DFT results

HSE06 with spin–orbit coupling run on K₃Nb₃O₁₂B₂ (P31m), free holes finished: Seebeck coefficient α for a doping density of 1e+18/cm³ at 900 K = 902 μV/K, Seebeck coefficient α for a doping density of 1e+19/cm³ at 900 K = 704 μV/K, Seebeck coefficient α for a doping density of 1e+20/cm³ at 900 K = 505 μV/K, Seebeck coefficient α for a doping density of 1e+21/cm³ at 900 K = 309 μV/K
HSE06 with spin–orbit coupling run on SrTiF6 (Fm-3m), holes (remark: The holes are so heavy that they may hop rather than move in bands, which the calculation assumes) finished: Seebeck coefficient α for a doping density of 1e+18/cm³ at 900 K = 911 μV/K, Seebeck coefficient α for a doping density of 1e+19/cm³ at 900 K = 713 μV/K, Seebeck coefficient α for a doping density of 1e+20/cm³ at 900 K = 515 μV/K, Seebeck coefficient α for a doping density of 1e+21/cm³ at 900 K = 315 μV/K
HSE06 with spin–orbit coupling run on Ba(PF6)F (P-1), holes finished: Seebeck coefficient α for a doping density of 1e+18/cm³ at 900 K = 762 μV/K, Seebeck coefficient α for a doping density of 1e+19/cm³ at 900 K = 564 μV/K, Seebeck coefficient α for a doping density of 1e+20/cm³ at 900 K = 365 μV/K, Seebeck coefficient α for a doping density of 1e+21/cm³ at 900 K = 161 μV/K
HSE06 with spin–orbit coupling run on Zn₂Na₂O₃ (P2₁/c), n-type conduction finished: Seebeck coefficient α for a doping density of 1e+18/cm³ at 900 K = -488 μV/K, Seebeck coefficient α for a doping density of 1e+19/cm³ at 900 K = -293 μV/K, Seebeck coefficient α for a doping density of 1e+20/cm³ at 900 K = -122 μV/K
r²SCAN with spin–orbit coupling run on TiSmO₃Cl (C2/m), n-type conduction (remark: The electrons are so heavy that they may hop rather than move in bands, which the calculation assumes) finished: Seebeck coefficient α for a doping density of 1e+18/cm³ at 900 K = -804 μV/K, Seebeck coefficient α for a doping density of 1e+19/cm³ at 900 K = -606 μV/K, Seebeck coefficient α for a doping density of 1e+20/cm³ at 900 K = -407 μV/K, Seebeck coefficient α for a doping density of 1e+21/cm³ at 900 K = -206 μV/K
HSE06 with spin–orbit coupling run on high cristobalite (SiO₂), n-type conduction finished: Seebeck coefficient α for a doping density of 1e+18/cm³ at 900 K = -571 μV/K, Seebeck coefficient α for a doping density of 1e+19/cm³ at 900 K = -374 μV/K, Seebeck coefficient α for a doping density of 1e+20/cm³ at 900 K = -186 μV/K
r²SCAN with spin–orbit coupling run on In₂Ba₃O₅Cl₂ (I4/mmm), n-type conduction finished: Seebeck coefficient α for a doping density of 1e+18/cm³ at 900 K = -512 μV/K, Seebeck coefficient α for a doping density of 1e+19/cm³ at 900 K = -316 μV/K, Seebeck coefficient α for a doping density of 1e+20/cm³ at 900 K = -135 μV/K
r²SCAN with spin–orbit coupling run on In₂Sr₃P₄ (Pnnm), n-type conduction (remark: The undoped crystal's own electrons and holes change the coefficient by 10 μV/K or more up to 10¹⁸ per cm³ at 900 K, and the second set's often at heavier doping and lower temperature too. Those values hang on the gap, and on giving electrons and holes the same relaxation time. r2SCAN usually makes a gap too narrow. HSE06 gives these bands a gap of 1.33 eV) finished: Seebeck coefficient α for a doping density of 1e+18/cm³ at 900 K = -569 μV/K, Seebeck coefficient α for a doping density of 1e+19/cm³ at 900 K = -386 μV/K, Seebeck coefficient α for a doping density of 1e+20/cm³ at 900 K = -210 μV/K, Seebeck coefficient α for a doping density of 1e+21/cm³ at 900 K = -48 μV/K
HSE06 with spin–orbit coupling run on MgAsS₃ (C2/m), free holes finished: Seebeck coefficient α for a doping density of 1e+18/cm³ at 900 K = 817 μV/K, Seebeck coefficient α for a doping density of 1e+19/cm³ at 900 K = 619 μV/K, Seebeck coefficient α for a doping density of 1e+20/cm³ at 900 K = 421 μV/K, Seebeck coefficient α for a doping density of 1e+21/cm³ at 900 K = 222 μV/K
HSE06 with spin–orbit coupling run on Ag₂CaGeSe₄ (I222), free holes finished: Seebeck coefficient α for a doping density of 1e+18/cm³ at 900 K = 301 μV/K, Seebeck coefficient α for a doping density of 1e+19/cm³ at 900 K = 317 μV/K, Seebeck coefficient α for a doping density of 1e+20/cm³ at 900 K = 143 μV/K
HSE06 with spin–orbit coupling run on Ba2Y3Si2O8F5 (Pba2), electrons finished: Seebeck coefficient α for a doping density of 1e+18/cm³ at 900 K = -556 μV/K, Seebeck coefficient α for a doping density of 1e+19/cm³ at 900 K = -359 μV/K, Seebeck coefficient α for a doping density of 1e+20/cm³ at 900 K = -172 μV/K, Seebeck coefficient α for a doping density of 1e+21/cm³ at 900 K = -27 μV/K
HSE06 with spin–orbit coupling run on TaTiLaO₆ (C2), free holes finished: Seebeck coefficient α for a doping density of 1e+18/cm³ at 900 K = 845 μV/K, Seebeck coefficient α for a doping density of 1e+19/cm³ at 900 K = 647 μV/K, Seebeck coefficient α for a doping density of 1e+20/cm³ at 900 K = 449 μV/K, Seebeck coefficient α for a doping density of 1e+21/cm³ at 900 K = 256 μV/K
HSE06 with spin–orbit coupling run on KH₃FPO₄ (P2₁/c), free holes (remark: The holes are so heavy that they may hop rather than move in bands, which the calculation assumes) finished: Seebeck coefficient α for a doping density of 1e+18/cm³ at 900 K = 815 μV/K, Seebeck coefficient α for a doping density of 1e+19/cm³ at 900 K = 617 μV/K, Seebeck coefficient α for a doping density of 1e+20/cm³ at 900 K = 418 μV/K, Seebeck coefficient α for a doping density of 1e+21/cm³ at 900 K = 220 μV/K
r²SCAN with spin–orbit coupling run on tetragonal SrC2 (I4/mmm), electrons finished: Seebeck coefficient α for a doping density of 1e+18/cm³ at 900 K = -620 μV/K, Seebeck coefficient α for a doping density of 1e+19/cm³ at 900 K = -423 μV/K, Seebeck coefficient α for a doping density of 1e+20/cm³ at 900 K = -230 μV/K, Seebeck coefficient α for a doping density of 1e+21/cm³ at 900 K = -78 μV/K
HSE06 with spin–orbit coupling run on CuLuO₂ (R3̄m), free holes finished: Seebeck coefficient α for a doping density of 1e+18/cm³ at 900 K = 874 μV/K, Seebeck coefficient α for a doping density of 1e+19/cm³ at 900 K = 676 μV/K, Seebeck coefficient α for a doping density of 1e+20/cm³ at 900 K = 477 μV/K, Seebeck coefficient α for a doping density of 1e+21/cm³ at 900 K = 278 μV/K
r²SCAN with spin–orbit coupling run on AuPb₂I₇ (P1̄), n-type conduction (remark: The undoped crystal's own electrons and holes change the coefficient by 10 μV/K or more up to 10¹⁹ per cm³ at 900 K, and the second set's often at heavier doping and lower temperature too. Those values hang on the gap, and on giving electrons and holes the same relaxation time. r2SCAN usually makes a gap too narrow. HSE06 gives these bands a gap of 1.29 eV) finished: Seebeck coefficient α for a doping density of 1e+18/cm³ at 900 K = -370 μV/K, Seebeck coefficient α for a doping density of 1e+19/cm³ at 900 K = -480 μV/K, Seebeck coefficient α for a doping density of 1e+20/cm³ at 900 K = -315 μV/K, Seebeck coefficient α for a doping density of 1e+21/cm³ at 900 K = -106 μV/K
HSE06 with spin–orbit coupling run on SnSrSi₃O₉ (P6̄c2), free holes finished: Seebeck coefficient α for a doping density of 1e+18/cm³ at 900 K = 791 μV/K, Seebeck coefficient α for a doping density of 1e+19/cm³ at 900 K = 593 μV/K, Seebeck coefficient α for a doping density of 1e+20/cm³ at 900 K = 394 μV/K, Seebeck coefficient α for a doping density of 1e+21/cm³ at 900 K = 195 μV/K
HSE06 with spin–orbit coupling run on AuY₃O₆ (P1̄), free holes finished: Seebeck coefficient α for a doping density of 1e+18/cm³ at 900 K = 812 μV/K, Seebeck coefficient α for a doping density of 1e+19/cm³ at 900 K = 614 μV/K, Seebeck coefficient α for a doping density of 1e+20/cm³ at 900 K = 416 μV/K, Seebeck coefficient α for a doping density of 1e+21/cm³ at 900 K = 222 μV/K
HSE06 with spin–orbit coupling run on Ti₃Sr₂O₈ (C2/m), n-type conduction finished: Seebeck coefficient α for a doping density of 1e+18/cm³ at 900 K = -813 μV/K, Seebeck coefficient α for a doping density of 1e+19/cm³ at 900 K = -614 μV/K, Seebeck coefficient α for a doping density of 1e+20/cm³ at 900 K = -416 μV/K, Seebeck coefficient α for a doping density of 1e+21/cm³ at 900 K = -219 μV/K
HSE06 with spin–orbit coupling run on BiAlO3 (Pmc21), electrons finished: Seebeck coefficient α for a doping density of 1e+18/cm³ at 900 K = -581 μV/K, Seebeck coefficient α for a doping density of 1e+19/cm³ at 900 K = -384 μV/K, Seebeck coefficient α for a doping density of 1e+20/cm³ at 900 K = -195 μV/K, Seebeck coefficient α for a doping density of 1e+21/cm³ at 900 K = -63 μV/K
HSE06 with spin–orbit coupling run on Pt₂TlS₃ (P3̄m1), free holes finished: Seebeck coefficient α for a doping density of 1e+18/cm³ at 900 K = 724 μV/K, Seebeck coefficient α for a doping density of 1e+19/cm³ at 900 K = 528 μV/K, Seebeck coefficient α for a doping density of 1e+20/cm³ at 900 K = 332 μV/K, Seebeck coefficient α for a doping density of 1e+21/cm³ at 900 K = 144 μV/K
HSE06 with spin–orbit coupling run on BeSiAsP (Cc), n-type conduction finished: Seebeck coefficient α for a doping density of 1e+18/cm³ at 900 K = -638 μV/K, Seebeck coefficient α for a doping density of 1e+19/cm³ at 900 K = -440 μV/K, Seebeck coefficient α for a doping density of 1e+20/cm³ at 900 K = -248 μV/K, Seebeck coefficient α for a doping density of 1e+21/cm³ at 900 K = -98 μV/K
HSE06 with spin–orbit coupling run on 6H-ZnRbF₃, n-type conduction finished: Seebeck coefficient α for a doping density of 1e+18/cm³ at 900 K = -537 μV/K, Seebeck coefficient α for a doping density of 1e+19/cm³ at 900 K = -341 μV/K, Seebeck coefficient α for a doping density of 1e+20/cm³ at 900 K = -160 μV/K
r²SCAN with spin–orbit coupling run on BaSrSe₂O₆ (R3̄), free holes finished: Seebeck coefficient α for a doping density of 1e+18/cm³ at 900 K = 759 μV/K, Seebeck coefficient α for a doping density of 1e+19/cm³ at 900 K = 561 μV/K, Seebeck coefficient α for a doping density of 1e+20/cm³ at 900 K = 363 μV/K, Seebeck coefficient α for a doping density of 1e+21/cm³ at 900 K = 169 μV/K